First-principles data

- V_O near the a-SiO2/a-InGaZnO4 interface, model 2, distance from interface 2 into the amorphous SiO2: 5.7 Å: HSE (remark: one site in one model; shallow levels aren't counted) equilibrium trap charge state with E_F at E_v of a-InGaZnO4 2 e, equilibrium defect charge in the n-type limit, E_F = E_C of amorphous InGaZnO4 0.00 e